Calculations on gaseous PCl2(NEt2) (name: dichloro(diethylamino)phosphine) with binary-encounter-Bethe (BEB) theory on Hartree-Fock orbitals with an ωB97M-V threshold (remark: not checked against measurements) yield a total electron-impact ionization cross section at 70 eV of 21.5 Å², a total electron-impact ionization cross section at 100 eV of 20.9 Å², a total electron-impact ionization cross section at 200 eV of 16.4 Å², a total electron-impact ionization cross section at 500 eV of 9.54 Å² and a total electron-impact ionization cross section at 1000 eV of 5.75 Å².

With binary-encounter-Bethe (BEB) theory on Hartree-Fock orbitals with an ωB97M-V threshold, we obtain for gaseous NbF2Cl (name: chlorodifluoroniobium) (remark: not checked against measurements; Hartree-Fock's electronic state may differ from DFT's) a total electron-impact ionization cross section at 70 eV of 8.72 Å², a total electron-impact ionization cross section at 100 eV of 8.82 Å², a total electron-impact ionization cross section at 200 eV of 7.47 Å², a total electron-impact ionization cross section at 500 eV of 4.65 Å² and a total electron-impact ionization cross section at 1000 eV of 2.89 Å².

Calculations on gaseous SbCl2(NMe2) (name: dichloro(dimethylamido)antimony) with binary-encounter-Bethe (BEB) theory on Hartree-Fock orbitals with an ωB97M-V threshold (remark: not checked against measurements) yield a total electron-impact ionization cross section at 70 eV of 17.7 Å², a total electron-impact ionization cross section at 100 eV of 17.0 Å², a total electron-impact ionization cross section at 200 eV of 13.2 Å², a total electron-impact ionization cross section at 500 eV of 7.62 Å² and a total electron-impact ionization cross section at 1000 eV of 4.58 Å².

Calculations on gaseous RuEt(CO)2 (name: dicarbonyl(ethyl)ruthenium) with binary-encounter-Bethe (BEB) theory on Hartree-Fock orbitals with an ωB97M-V threshold (remark: not checked against measurements; Hartree-Fock's electronic state may differ from DFT's) yield a total electron-impact ionization cross section at 70 eV of 15.7 Å², a total electron-impact ionization cross section at 100 eV of 15.7 Å², a total electron-impact ionization cross section at 200 eV of 13.0 Å², a total electron-impact ionization cross section at 500 eV of 7.94 Å² and a total electron-impact ionization cross section at 1000 eV of 4.89 Å².